Calculated properties

| Compound | Symmetry | Method | Hydrostatic bulk modulus [GPa] |
|---|---|---|---|
| Ag2AsRb4Sb | Amm2, no. 38 | r2SCAN+rVV10 | 20.0 |